DFT results

DFT-PBE run on GeSnO3 in Amm2 finished: formation energy = -1.23 eV/atom
DFT (r2SCAN) run on SrPbTi2O6 in Amm2 finished: formation energy = -3.00 eV/atom
DFT-PBE run on clinopyroxene MgGeO3 in C2/c finished: formation energy = -2.11 eV/atom; vs experiment: MgGeO3 (phase not stated): formation enthalpy -1208.3 kJ/mol (298 K)
DFT-PBE run on Zr4SSe7 in C2 finished: formation energy = -1.07 eV/atom
r2SCAN+rVV10 run on α-cristobalite silica in P41212 (remark: doubtful: it includes the strain energy of another functional's geometry) finished: formation energy = -3.06 eV/atom; vs experiment: formation enthalpy -216.9 kcal/mol (α-cristobalite, 298 K)
LAK run on HfNbN2 in P-3m1 (remark: doubtful: it includes the strain energy of another functional's geometry) finished: formation energy = -1.49 eV/atom
r2SCAN+rVV10 run on RuIrGeSi in P21 (remark: doubtful: it includes the strain energy of another functional's geometry) finished: formation energy = -0.38 eV/atom
RPBE run on In2PSb in P-4m2 (remark: doubtful: it includes the strain energy of another functional's geometry) finished: formation energy = 0.16 eV/atom